Calculated properties

NbHfSe2Te2 (C2/m), biaxial ε∥ = -0.5%, (100) plane by rev-vdW-DF2 -> average DOS within approximately ±0.2 eV of the Fermi level 0.493 states/eV per atom, strain energy 0.507 meV atom⁻¹, average in-plane normal stress (+ tensile, − compressive) -0.567 GPa
Ga2In2PAs3 (F-43m) by DFT-PBEsol -> average volume per atom 24.8 Å^3/atom
CaHfN2O8 (P-3) by HSE12 -> theoretical lowest direct bandgap 6.104 eV
C7H5NS5 (P-1) by HSE06+D3(BJ) -> theoretical lowest direct bandgap 1.938 eV